Mo (Im-3m, #229), (210) surface plane, relaxed 1×1 slab, 15.5 Å thick, cleaved across a 0.70 Å interlayer gap by r2SCAN meta-GGA (remark: r2SCAN probably overstates the clean faces' magnetism) → work function 4.1 eV; vs lab value: Mo (bcc, Im-3m): work function = 4.6 eV
Co (P6_3/mmc, #194), (10-12) surface plane, miscut from (10-11), no reconstruction, short first interlayer spacing on the terrace, second-lowest-energy step-edge termination (PBEsol), minimum coordination number 7 at Co by RPBE on rescaled PBEsol geometries (remark: not checked against measurements) → work function 4.3 eV; vs lab value: Co (hcp, P63/mmc): work function = 5 eV
Zr (P6_3/mmc, #194), (0001) surface plane, relaxed 1×1 slab, 15.5 Å thick, cleaved across a 2.58 Å interlayer gap by r2SCAN meta-GGA (remark: r2SCAN probably overstates the clean faces' magnetism) → work function 4.0 eV; vs lab value: Zr (phase not stated): work function = 4.12 eV (Richardson value, thermionic emission)